Si4C3Ge (#31), neutral silicon vacancy (next to 3 C and 1 Ge), 32-site supercell / hybrid DFT (HSE06) / electronic DOS in a window of about ±0.4 eV centered on the Fermi energy 0.087 states/eV per atom
Ga3Al2As4Sb (Cm) / PET-OMAD-S (machine-learned potential) / Hill-averaged shear modulus G_H 35.13 GPa / aggregate Young's modulus Y (VRH) 88.36 GPa / Poisson's ratio ν_H in the Hill approximation 0.258 / empirically predicted hardness H_V 5.304 GPa / polycrystalline longitudinal sound velocity 4.757 km/s / transverse acoustic velocity v_T in polycrystalline form 2.718 km/s
PtTe(1 0 1) slab (#131), 3.4 Å thick / HISS (remark: doubtful: it includes the strain energy of another functional's geometry) / specific surface energy 0.9 J/m2
A15 trichromium silicide, antimony replacing chromium, site fraction 1/24 / DFT-PBEsol / electronic DOS in a window of about ±0.4 eV centered on the Fermi energy 0.747 states/eV per atom
RbAgH2Br4 (I222), (100) surface, 9.2 Å film / HISS / theoretical E_g (direct) 4.047 eV
Ba3Sr4(1 0 1) slab (#139), 14.2 Å thick / DFT-PBEsol / electronic DOS in a window of about ±0.2 eV centered on the Fermi energy 1.472 states/eV per atom
NiAu8 (#139) / MACE-MPA-0 (machine-learned potential) / volume per atom 17 Å³ per atom
TiNiGeSi (#31) / SevenNet-0 (machine-learned potential) / heat of formation -0.4 eV atom⁻¹
RbGdO2(11-20) slab (#166), 7.0 Å thick / DFT (r2SCAN) / maximum local spin moment 6.894 μ_B
Sn2NiF6 (#147) / DFT (r2SCAN) / m_e* 2.12 m_e
scheelite-type yttrium orthovanadate, bismuth replacing yttrium, site fraction 1/4 / optB88-vdW (remark: doubtful: it includes the strain energy of another functional's geometry) / energy of substitution 7.0 eV
Y3ScIn4 (P4/mmm) / DFT (r2SCAN) / electronic DOS in a window of about ±0.2 eV centered on the Fermi energy 0.510 states/eV per atom